Calculated properties

When the yttrium aluminum selenide YAl3Se6 [P1] is calculated with r2SCAN+rVV10, the theoretical density is 4.12 g cm⁻³, the E_hull (compound itself excluded from the hull) is 15 meV/atom and the atomization energy per atom is 4.46 eV/atom.
We ran r2SCAN on Ti2RuSi [P31m] (no spin) and found that its E_f is -0.76 eV/atom.
We ran r2SCAN+U on the strontium vanadium oxide SrV2O5 [P212121] and found that its stabilization energy of the best altermagnetic state over the best non-altermagnetic state is -4.8 meV per magnetic atom.
When the lithium iron nitride Li3FeN2 [Pmma] is calculated with r2SCAN, the bulk modulus B_0 is 109 GPa.
We ran r2SCAN on TiNbNi2 intermetallic [Pm] (spin polarization neglected) and found that its E_f is -0.30 eV/atom.
Experimentally, CaGeO3 (triclinic, P-1) has a formation enthalpy of -1285.3 kJ/mol, or -2.6642 eV/atom (298 K). We ran r2SCAN on CaGeO3 [R-3c] and found that its E_f is -2.46 eV/atom.
We ran r2SCAN on the titanium chromium boride TiCrB4 [R-3m] and found that its magnetic moment is 0.00 Bohr magnetons per atom.
When the scandium chromium oxide ScCrO4 [I41/amd] is calculated with r2SCAN+U, the bulk modulus B_0 is 162 GPa.
We ran r2SCAN on La2Fe3Sn5 intermetallic [P2] (remark: the magnetic order is undecided) and found that its maximum local magnetic moment is 2.87 μB, its μ_0M is 0.39 T, its modulus of the electron spin polarization P(E_F) is 17 % and its E(lowest non-FM order) − E(FM) is 0.0 meV per magnetic atom.
We ran r2SCAN+rVV10 on Y2NiBi4 intermetallic [P4/nmm] and found that its E_f is -0.56 eV/atom.
When CrRuAl3 intermetallic [Cmcm] is calculated with r2SCAN, the magnetic moment is 0.00 Bohr magnetons per atom.
We ran r2SCAN on the scandium zirconium tantalum nitride Sc2ZrTaN5 [Pbam] and found that its E_f is -1.77 eV/atom.
When TiV2O6 [C2/m] is calculated with r2SCAN+U, the E_f is -2.72 eV/atom.
When As2Sr4Te [I-42d] is calculated with r2SCAN+rVV10, the shear modulus μ is 25 GPa and the elastic modulus (E) is 62 GPa.
We ran r2SCAN+U on the magnesium vanadium oxide Mg4VO5 [R-3m] and found that its theoretical density is 4.01 g cm⁻³ and its E_hull (compound itself excluded from the hull) is 0 meV/atom.
We ran r2SCAN+rVV10 on the molybdenum sulfide Mo2S5 [P1] and found that its E_f is -0.84 eV/atom.
When the calcium lanthanum iridium oxide CaLa2IrO6 [P-1] is calculated with r2SCAN, the maximum local magnetic moment is 0.45 μB, the μ_0M is 0.00 T and the E(lowest non-FM order) − E(FM) is -6 meV per magnetic atom.
Experiment gives CuMg0.5Mn1.5O4 (alloy, spinel, Fd-3m) a saturation moment per atom of 0.399 μB (4.2 K, treated at 900 C in O2, furnace cooled). When the copper magnesium manganese oxide Cu2MgMn3O8 [P4332] is calculated with r2SCAN+rVV10, the maximum local magnetic moment is 2.62 μB, the μ_0M is 0.75 T and the E(lowest non-FM order) − E(FM) is 6 meV per magnetic atom.
When Br6SiYb [P-1] is calculated with r2SCAN+rVV10, the theoretical density is 3.97 g cm⁻³, the E_hull (compound itself excluded from the hull) is 11 meV/atom, the atomization energy per atom is 3.39 eV/atom and the electronic DOS g(E_F) is 0.62 per eV per atom.
When KSbSeTe [P21/c] is calculated with vdW-DF-cx, the theoretical density is 4.62 g cm⁻³ and the E_hull (compound itself excluded from the hull) is 38 meV/atom.
When the zirconium iron silicide ZrFe4Si2 [Pnnm] is calculated with r2SCAN, the shear modulus μ is 76 GPa and the elastic modulus (E) is 194 GPa.
We ran r2SCAN+U on the iron indium vanadium oxide FeIn2VO6 [Pca21] and found that its maximum local magnetic moment is 3.84 μB, its μ_0M is 0.20 T and its E(lowest non-FM order) − E(FM) is -92 meV per magnetic atom.
When Ni7Fe10O24 [P3m1] is calculated with r2SCAN, the E_f is -1.44 eV/atom.
We ran derived from G₀W₀@HSE06 on CdSiP2 [I-42d] and found that its ΔE_g (G₀W₀ − HSE06) is 0.32 eV.